clean α-Al2O3(0001), N atom (in C4H12NSi; bonded to 2 C and Si, and to Al of the surface) of reacted SiH3(NEt2) (split into C4H12NSi (on Al and O) and H (on Al)), surface coverage 0.73 nm⁻² / PBEsol ΔSCF on r2SCAN+rVV10 geometries (remark: not checked against measurements; other products may be lower) / core-level N 1s binding-energy shift (relative to N bonded to 2 C and Si in gaseous SiH3(NEt2)): 0.45 eV
methylated amorphous SiO2 (a model of SiOCH), with 2.8 Si-CH3 and 1.4 OH per nm², carrying the product of O-H* + Ru(tmm)(CO)3 → O-Ru(CO)3(tmm·H)*, reaction Ru(CO)3(tmm·H)* + H2 → Ru(CO)2(tmm·H)(H2)* + CO, in-plane cell area 1.45 nm², pressure of the gas 10 Pa / transition-state theory on rev-vdW-DF2//r2SCAN+rVV10 (remark: not checked against measurements; a lower path may exist; one patch of a glass that a learned potential made; the precursor's own reaction is doubtful; the slab may have a lower form; with estimated vibrations) / lg(k/s⁻¹) for the reaction starting from the adsorbed state, 250 °C: -5.6
the aqueous conversion of [Cu(CH2N5)2(H2O)3] (square pyramidal, doublet, ligand bound by 2 ring N) to [Cu(CH2N5)2(H2O)4] (octahedral, doublet, ligand bound by 2 ring N), balanced by liquid water; ligand, in any protonation state: 5-aminotetrazolate / LC-ωPBE-D3(BJ)/SMD//B3LYP-D4 with no outer waters (remark: not checked against measurements) / standard Gibbs energy change at 25 °C: 13.7 kJ mol⁻¹
CF3 on the 2×1 reconstructed Si(100) surface terminated by one H per dimer atom, coverage 0.85 × 10¹⁴ cm⁻², molecular state / r2SCAN+rVV10 (remark: not checked against measurements; at best metastable, as a reacted form is lower in r2SCAN+rVV10; a bond of the surface opens) / binding energy to the surface (negative if bound): -0.84 eV
atomic H adsorbed on Rh(111) precovered with 1.9 (EtCp) per nm², 1.57 nm² cell / RPBE//rev-vdW-DF2 (remark: the same calculation in rev-vdW-DF2 missed its lab check on clean surfaces; the clean surface's cell may differ in width) / change in adsorbate binding energy from the clean surface (positive = weakened, negative = strengthened): 0.06 eV
PdAl (P213), 0.2 at.% excess Al / r2SCAN + transition-state theory with r2SCAN vibrations (remark: this method missed its lab check on diffusion in compounds) / Ea of the net-transport (non-tracer) diffusivity of Pd at 300 °C: 2.85 eV / log₁₀ of the Pd diffusivity for net mass transport (not the tracer diffusivity) in cm²/s at 100 °C: -40.4 / log₁₀ of the Pd diffusivity for net mass transport (not the tracer diffusivity) in cm²/s at 300 °C: -26.9 / log₁₀ of the Pd diffusivity for net mass transport (not the tracer diffusivity) in cm²/s at 400 °C: -23.2 / D0 of Pd for net transport (not tracer diffusion): 0.01 cm²/s / activation volume ΔV* of the net-transport diffusion coefficient of Pd (not the tracer coefficient): 1.02 atomic volumes
amorphous HfO2 film surface with an areal OH density of 6.7/nm², reaction O-[C6H11]* + MoCl5 → O-MoCl4* + [C6H11]Cl at a full inhibitor layer of 3-hexyne (bound by hexyne + H* → C6H11*; 2.5 per nm²), cell footprint 1.19 nm² / rev-vdW-DF2//r2SCAN+rVV10 (remark: not checked against measurements; an unconfirmed saddle; one patch of a glass that a learned potential made; the adsorbed precursor is ionized, so this holds only at about one per cell) / activation barrier relative to the adsorbed state: 1.35 eV
HfO2:Sr (Pca2₁, 3.12% cation-site substitution, 1.56% of O sites vacant for charge balance), polar-phase (001) in-plane lattice, ε∥ = -1%, this phase in its lowest-energy epitaxial orientation, single quasirandom Hf31SrO63 supercell / r2SCAN+rVV10 (remark: not checked against measurements) / ΔE relative to the polar Pca2_1 film: 0.0 meV per formula unit